Computed values

We ran DFT-PBEsol on PbBi in No. 123 ((110) biaxial strain, ε = -1%) and found that its volume per atom is 30.3 Å³ per atom.